Relaxed structures from a DFT study of the gas-phase oxidative addition Ru(C6H6) + HF → RuH(C6H6)F

They can include metastable forms and fragments. Learned potentials proposed many of the starting structures.

A free molecule (6 C, 1 F, 7 H and 1 Ru atoms, singlet), relaxed in ωB97X-D3(BJ):
15
pbc="F F F"
Ru 1.05 0.218 0.372
C -0.376 1.073 -0.911
H -0.231 2.007 -1.458
C -1.09 1.088 0.342
H -1.469 2.03 0.742
C -1.12 -0.067 1.109
H -1.523 -0.05 2.124
C -0.437 -1.242 0.624
H -0.339 -2.114 1.275
C 0.027 -1.326 -0.722
H 0.487 -2.246 -1.086
C 0.059 -0.152 -1.501
H 0.545 -0.146 -2.477
F 1.952 1.143 1.791
H 2.466 -0.215 -0.224
